First-principles data

Q: What does r2SCAN meta-GGA give for a (113)-oriented surface of Ni7Fe5 (P4/mmm, tetragonal) (slab: large)?
A: The E_ads(H) from r2SCAN is -0.689 eV, the r²SCAN adsorption energy of CO is -1.61 eV and the r²SCAN adsorption energy difference ΔE_H − ΔE_CO is 0.92 eV.